DFT results

DFT-PBEsol predicts that CoNi<sub>4</sub>Si<sub>10</sub> [No. 71] (biaxially strained by +1% in the (010) plane) has a longest distance from Si to its first shell of neighbours of 2.689 Å and a strain normal to the (010) plane of -1.220 %.
HSE06@PBE gives GaAlN<sub>2</sub>O<sub>8</sub> [No. 5] ((001) biaxial strain, ε<sub>∥</sub> = +1.6%, ε<sub>⊥</sub> = 0) a theoretical band gap of 6.16 eV.
When unstrained WSe2 (2H, P63/mmc) is measured, the smallest direct gap is 1.71 eV (77 K, A exciton transition energy, exciton binding not added). GFN1-xTB (tight binding) predicts that 2H-WSe<sub>2</sub> (ε_[1-100] = +2%, uniaxial) has a theoretical smallest direct gap of 1.833 eV.
DFT (LDA) predicts that h-BN (-3% strain along [11-20], no Poisson relaxation) has a mean electron mass of 0.51 electron masses.